rhombohedral UHf4C5 in R-3m
functional: r²SCAN
formation enthalpy: -0.91 eV per atom

tetragonal NiIr3 in I4/mmm
functional: r²SCAN
formation enthalpy: 0.01 eV per atom

C54 titanium disilicide in Fddd
functional: PBEsol
formation enthalpy: -0.67 eV per atom
observed: formation enthalpy -42.9 kcal/mol (298 K)

triclinic Ca10AlTi8TaSi10O50 in P-1
functional: r2SCAN+U
formation enthalpy: -3.37 eV per atom

orthorhombic PuFeAl4 in Pmma
functional: r²SCAN
formation enthalpy: -0.36 eV per atom

tetragonal MgZr2Cu in P4mm
functional: r²SCAN
formation enthalpy: -0.07 eV per atom

cubic Li2CdSn in Fm-3m
functional: r2SCAN+rVV10
formation enthalpy: -0.33 eV per atom

tetragonal Nb2ReB2 in P4/mbm
functional: r²SCAN
formation enthalpy: -0.73 eV per atom

hexagonal Ru7B3 in P63mc
functional: LDA
formation enthalpy: -0.12 eV per atom

Sn7Ge16MoO48 in P1
functional: r²SCAN
formation enthalpy: -1.76 eV per atom

Pr2NiO4 in I4/mmm
functional: r2SCAN+U
formation enthalpy: -2.93 eV per atom

trigonal Mg4Mo2O9 in P-3c1, treated as non-magnetic
functional: r2SCAN+U
formation enthalpy: -2.50 eV per atom

orthorhombic Sc5Rh2Al4 in Pbam
functional: r²SCAN
formation enthalpy: -0.72 eV per atom

Ba2CaAs2 in Cmcm
functional: r2SCAN+rVV10
formation enthalpy: -1.35 eV per atom

cubic Ni7InSi16 in Fm-3m
functional: r²SCAN
formation enthalpy: -0.12 eV per atom

monoclinic Ag32Zr8OSe31 in Cm
functional: HSEsol
formation enthalpy: -0.61 eV per atom

rhombohedral NaYZn17 in R3m
functional: r²SCAN
formation enthalpy: -0.17 eV per atom

hexagonal Hf6OsBi2 in P-62m
functional: r²SCAN
formation enthalpy: -0.30 eV per atom

tetragonal LaPd2GeSb in P4/nmm
functional: r2SCAN+rVV10
formation enthalpy: -0.96 eV per atom

ZnIn2SnO6 in R3
functional: HSE06
formation enthalpy: -1.58 eV per atom

monoclinic Ca2AgTaO6 in P21/m
functional: r²SCAN
formation enthalpy: -2.50 eV per atom

CaLa2SnO6 in R-3
functional: r²SCAN
formation enthalpy: -3.09 eV per atom

orthorhombic Al5O6(BO3) in Cmc21
functional: HSE06
formation enthalpy: -3.07 eV per atom

tetragonal Ti4NiAg in P4/mmm
functional: PBEsol
formation enthalpy: -0.19 eV per atom

rhombohedral CdAlSbTe in R3m, treated as non-magnetic
functional: r2SCAN+rVV10
formation enthalpy: -0.36 eV per atom

tetragonal GaMoO4 in I41md
functional: r2SCAN+U+rVV10
formation enthalpy: -2.04 eV per atom

Li3AgSn in R3m
functional: r2SCAN+rVV10
formation enthalpy: -0.34 eV per atom

monoclinic ScMoO2 in C2/c
functional: r2SCAN+U+rVV10
formation enthalpy: -2.60 eV per atom

trigonal Ca7Pd8GeTe8O48 in P3
functional: r2SCANh
formation enthalpy: -1.41 eV per atom

trigonal Li3LaAs2 in P-3m1
functional: HSE06+D3
formation enthalpy: -1.25 eV per atom

brannerite-type manganese metavanadate in C2/m
functional: r2SCAN+rVV10
formation enthalpy: -2.50 eV per atom
observed: formation enthalpy -477.9 kcal/mol, or -2.303 eV/atom (298 K, calorimetry)

tetragonal HfZr4TiSi4 in P4/m
functional: r²SCAN
formation enthalpy: -0.90 eV per atom